{"compound": "GaAlAs₂ in the P-4m2 structure with 6.25% substitution of Al by Be (6.8×10²⁰ cm⁻³)", "system": "ordered alloy, periodically repeated neutral dopants, lattice constants fixed at the undoped r2SCAN values, no SOC", "method": "LAK on r2SCAN geometries", "remark": "not checked against measurements", "Fermi level position below the valence band maximum [eV]": 0.187, "E_C − E_F [eV]": 1.957}
{"compound": "GaAlAs2 (P-4m2) with C on 6.25% of the As sites (1.4×10²¹ cm⁻³)", "system": "ordered alloy, periodic array of neutral dopants, at the undoped r2SCAN lattice, no spin-orbit coupling", "method": "DFT-r2SCAN", "remark": "not checked against measurements", "Fermi level position below the valence band maximum [eV]": 0.259, "E_C − E_F [eV]": 1.644}
{"compound": "Zn-substituted BAs (F-43m, B-site dopant fraction 6.25%, dopant concentration 2.3×10²¹ cm⁻³)", "system": "periodically doped with neutral impurities, r2SCAN cell parameters from before doping, excluding SOC", "method": "TASK on r2SCAN geometries", "remark": "not checked against measurements", "Fermi level depth below the valence band maximum (undoped host, rigid-band approximation, same hole concentration) [eV]": 0.669, "N(E_F) of the undoped host with rigid bands at the same hole concentration [per eV per cm³]": 5.8e+21}
{"compound": "InSb (F-43m) with Si replacing 1.56% of the Sb atoms (2.3×10²⁰ cm⁻³)", "system": "periodically repeated neutral impurity, at the pure host's r2SCAN+rVV10 lattice constants, SOC not included", "method": "TASK on r2SCAN geometries", "remark": "not checked against measurements", "Fermi energy below the valence band edge for jellium doping of the pure host to the same hole density [eV]": 0.134}
{"compound": "As-substituted ZnSe (F-43m, Se-site dopant fraction 6.25%, dopant concentration 1.4×10²¹ cm⁻³)", "system": "periodically doped with neutral impurities, r2SCAN cell parameters from before doping, excluding SOC", "method": "DFT-r2SCAN", "remark": "not checked against measurements", "Fermi level position below the valence band maximum [eV]": 0.164, "E_C − E_F [eV]": 1.874}
{"compound": "Cd-substituted AlSb (F-43m, Al-site dopant fraction 6.25%, dopant concentration 1.1×10²¹ cm⁻³)", "system": "periodically repeated neutral impurity, at the pure host's r2SCAN+rVV10 lattice constants, SOC not included", "method": "LAK on r2SCAN geometries", "remark": "not checked against measurements", "Fermi level depth below the valence band maximum (undoped host, rigid-band approximation, same hole concentration) [eV]": 0.281, "N(E_F) of the undoped host with rigid bands at the same hole concentration [per eV per cm³]": 6.1e+21}